baddeleyite (ZrO$_2$), (Sc$_{Zr}$–Ti$_{Zr}$) defect complex, charge 0, spin 1/2, about C1 symmetry, nucleus: Zr with 7 O at 2.04 to 2.26 Å, 2.18 Å from the atom with the most spin
functional: DD-PBE0 on HSE06 geometries
remark: a lower, rearranged state exists
⁹¹Zr nuclear quadrupole coupling constant (NQCC): 13.8 MHz
N↑ − N↓ in the atom's Voronoi cell: -0.012 electrons